Compound; System; Theory; Unpaired-spin count for q = +1; Unpaired-spin count for q = 0; Unpaired-spin count for q = -1
antifluorite dicalcium germanide; Ga substitutional on Ge; r2SCAN with HSE06 band edges; 2; 1; 0.00